Computed values

| compound | symmetry | theory | remark | result |
|---|---|---|---|---|
| InBa<sub>3</sub>O<sub>4</sub>F | I4/mcm | hybrid DFT (HSE06) | - | D<sub>calc</sub> 6.209 g/cm3; mean nearest-neighbour distance 2.349 Å; lattice parameter a 7.255 Å; unit cell dimension c 12.39 Å; average distance from the In site to its 4 nearest neighbors 2.059 Å |
| Cu<sub>2</sub>BaS<sub>4</sub> | I4<sub>1</sub>/a | DFT-PBEsol | doubtful: it relaxed to a cell whose proportions differ from the given one's by over 8% | formation energy from the elements -0.63 eV atom⁻¹ |
| YLaBa<sub>8</sub>O<sub>10</sub> | P4 | optPBE-vdW | - | DOS within ~0.4 eV of E<sub>F</sub> 0.225 states/eV per atom |
| BiSrPO<sub>6</sub> | P312 | DFT-PBEsol | - | atomic volume 13.4 Å3/atom |